First-principles data

Compound  System  Functional  Remark  Mean bond distance of the stretching bonds [Å]  Bond-projected interatomic force constant in Cartesian coordinates [eV/Å²]
(101)-oriented alpha-cristobalite SiO₂ with 4.9 Q3 Si-OH surface sites per nm²  band of the Si-O stretch of O bonded to Mg and Si (the higher in wavenumber of 2 such; one mode per cell) at the reacting site before the step Mg-O-H* + Hf(NMe2)4 → Mg-O-Hf(NMe2)3* + HNMe2 (earlier: MgCp2 binds at O-H and loses Cp as CpH, then H2O replaces the grafted group's Cp with OH, releasing CpH), lateral cell size 1.6 nm²  r2SCAN+rVV10  other bonds also changed, which the equation doesn't show  1.575  35.7